Simulation summary

[r2SCAN] Ba3Eu2MoO9 (C2/m, monoclinic): electric field gradient V_zz at Mo = -4.54 ×10²¹ V/m², asymmetry parameter of the electric field gradient at Mo = 0.13, magnitude of C_Q(Mo) = 2.41 MHz, highest-frequency Mo NQR line = 0.722 MHz
[r2SCAN+rVV10] C4H14Na2O9S4 (Pc, monoclinic): S 3p electron count per atom (filled states) = 2.7, centre of gravity of the occupied S 3p states with respect to the top of the valence band = -3.60 eV
[r2SCAN+rVV10 shifted to the HSE06 gap] Ba2ZnZrS5 (Cmc21, orthorhombic): refractive index along the a axis at 589 nm = 2.74, index of refraction along b at a wavelength of 589 nm = 2.67, refractive index for 589 nm light polarised parallel to the c-axis = 2.51
[r2SCAN] SrIr2GaSi (P4/nmm, tetragonal): imaginary part of the interband dielectric function at 0.5 eV = 34, imaginary part of the interband dielectric function at 0.75 eV = 48, imaginary part of the interband dielectric function at 1 eV = 36, imaginary part of the interband dielectric function at 1.25 eV = 23, imaginary part of the interband dielectric function at 1.5 eV = 21, imaginary part of the interband dielectric function at 2 eV = 21
[r2SCAN] Li2HfN2 (P-3m1, trigonal): hole effective mass in the ab plane = 0.42 m₀, c-axis hole mass m_h,c = 3.2 m₀
[r2SCAN] NiGa4 (Im-3m, cubic): real part of the dielectric constant at a wavelength of 633 nm = -15, imaginary permittivity ε″ at 633 nm = 20
[r2SCAN] LiTlPu2S4 (Cmcm): conduction-band effective mass = 5.40 m₀
[r2SCAN] ScHfSb2 (R-3m, rhombohedral): avg. Bader charge (Sc) = 1.55 e, avg. Bader charge (Hf) = 1.57 e, avg. Bader charge (Sb) = -1.56 e
[r2SCAN+rVV10 shifted to the HSE06 gap] C11H12Cl2N2S2 (Fdd2, orthorhombic): refractive index n (λ → ∞) = 1.88, high-frequency relative permittivity = 3.53, 589 nm refractive index = 1.95, static electronic birefringence = 0.372, 589 nm birefringence = 0.447, Abbe number (ν_d) = 16
[r2SCAN] ZrTaPd4 (Cmmm): average Bader volume per Zr atom = 12.4 Å³, average Bader volume per Ta atom = 13.9 Å³, average Bader volume per Pd atom = 18.1 Å³
[r2SCAN] Ba8In2Ga (C2/m, monoclinic): shear modulus = 9.3 GPa, elastic modulus = 23.0 GPa, Poisson ratio (ν) = 0.24, mass per unit volume = 4.60 g/cm3, hydrostatic bulk modulus = 14.3 GPa, universal elastic anisotropy (A_U) = 0.43
[r2SCAN+rVV10] Sc6GaTe5 (C2/m, monoclinic): Te 5s electron count per atom (filled states) = 1.7, barycentre of the filled part of the Te 5s band referenced to the Fermi energy = -12.66 eV, Te 5p electron count per atom (filled states) = 4.7, barycentre of the filled part of the Te 5p band referenced to the Fermi energy = -4.30 eV
[r2SCAN] Ag2CrZr2S6 (P2/c, monoclinic): Ag 4d electron count per atom (filled states) = 9.8, barycentre of the filled part of the Ag 4d band referenced to the Fermi energy = -4.62 eV, Cr 3d electron count per atom (filled states) = 4.7, barycentre of the filled part of the Cr 3d band referenced to the Fermi energy = -3.43 eV, Zr 4d electron count per atom (filled states) = 2.7, S 3p electron count per atom (filled states) = 4.7
[r2SCAN+U] Sc3MoO6 (R-3): electron effective mass in the ab plane = 2.9 m₀, effective electron mass in the c direction = 2.1 m₀
[r2SCAN] Ba3Rh6PtB2 (R-3m, rhombohedral): average Bader volume per Ba atom = 21.8 Å³, average Bader volume per Rh atom = 18.0 Å³, average Bader volume per Pt atom = 23.2 Å³, average Bader volume per B atom = 7.3 Å³
[r2SCAN] PrCm5N6 (C2/m, monoclinic): volume per atom = 16.2 Å^3/atom
[r2SCAN] Ba2Cu7(AsO4)6 (P-1, triclinic): stiffness matrix element C24 = 15.3 GPa, stiffness matrix element C25 = 4.8 GPa, stiffness matrix element C26 = 0.6 GPa, stiffness matrix element C34 = 3.8 GPa, stiffness matrix element C35 = 1.3 GPa, stiffness matrix element C36 = -3.7 GPa
[r2SCAN] HfTaMn4 (P-3m1, trigonal): largest local spin moment inside an integration sphere = 3.02 Bohr magnetons
[r2SCAN] Y2Ga3Ge (Pmm2, orthorhombic): imaginary part of the interband dielectric function at 3 eV = 13, imaginary part of the interband dielectric function at 5 eV = 9.6
[r2SCAN] YScCTe (P63mc, hexagonal): average Bader volume per Y atom = 14.8 Å³, average Bader volume per Sc atom = 10.9 Å³, average Bader volume per C atom = 21.3 Å³, average Bader volume per Te atom = 34.4 Å³
[r2SCAN+rVV10] NaSn2As2 (R-3m, rhombohedral): barycentre of the filled part of the As 4p band referenced to the Fermi energy = -2.42 eV
[r2SCAN+rVV10] MgCdSnCl6 (P-31c): volume per atom = 25.3 Å^3/atom
[r2SCAN shifted to the HSE06 gap] K2NaZnH5 (I4/mcm, tetragonal): refractive index n (λ → ∞) = 1.69, high-frequency relative permittivity = 2.87, 589 nm refractive index = 1.74, static electronic birefringence = 0.015, 589 nm birefringence = 0.021, Abbe number (ν_d) = 21
[r2SCAN+U] LaMgFeSnO6 (Pc): La 5d electron count per atom (filled states) = 1.2, centre of gravity of the occupied La 5d states with respect to the top of the valence band = -2.86 eV, La 4f electron count per atom (filled states) = 0.2, centre of gravity of the occupied La 4f states with respect to the top of the valence band = -1.89 eV, Fe 3d electron count per atom (filled states) = 5.6, centre of gravity of the occupied Fe 3d states with respect to the top of the valence band = -5.56 eV
[r2SCAN] ScHfNb (P4/nmm, tetragonal): imaginary part of the interband dielectric function at 3 eV = 13, imaginary part of the interband dielectric function at 5 eV = 11
[r2SCAN+rVV10] Ba3AuBi3 (Imm2, orthorhombic): imaginary part of the interband dielectric function at 0.5 eV = 19, imaginary part of the interband dielectric function at 0.75 eV = 13, imaginary part of the interband dielectric function at 1 eV = 14, imaginary part of the interband dielectric function at 1.25 eV = 9.7, imaginary part of the interband dielectric function at 1.5 eV = 12, imaginary part of the interband dielectric function at 2 eV = 16
[r2SCAN] Ba3YbTa2O9 (P-3m1, trigonal): L* value = 36, color coordinate a* = 12, b* value = -8, chroma in the CIE L*a*b* colour space = 14
[r2SCAN] Pt9Si2Sb (P4/mmm, tetragonal): average Bader volume per Pt atom = 16.4 Å³, average Bader volume per Si atom = 10.7 Å³, average Bader volume per Sb atom = 15.2 Å³
[r2SCAN] Ti2CuZn6 (Cmmm, orthorhombic): ω_p = 2.99 eV, square root of the mean-square Fermi velocity = 3.16 ×10⁵ m/s, λ × ρ_0 = 19.9 ×10⁻¹⁶ Ω m², minimum unscreened plasma frequency = 2.90 eV, ħω_p (max) = 3.08 eV, product of resistivity and electron mean free path along the most favourable axis = 18.8 ×10⁻¹⁶ Ω m²
[r2SCAN] U3Np2P2 (C2/m, monoclinic): ω_p = 0.90 eV, square root of the mean-square Fermi velocity = 0.95 ×10⁵ m/s, λ × ρ_0 = 62.5 ×10⁻¹⁶ Ω m², minimum unscreened plasma frequency = 0.73 eV, ħω_p (max) = 1.13 eV, product of resistivity and electron mean free path along the most favourable axis = 43.1 ×10⁻¹⁶ Ω m²
[r2SCAN] NaLi8NSe3 (Pm-3m, cubic): N 2p electron count per atom (filled states) = 5.0, centre of gravity of the occupied N 2p states with respect to the top of the valence band = -0.39 eV, Se 4p electron count per atom (filled states) = 5.4, centre of gravity of the occupied Se 4p states with respect to the top of the valence band = -1.95 eV
[r2SCAN] Sc2PdZn6 (C2/m, monoclinic): incompressibility = 99 GPa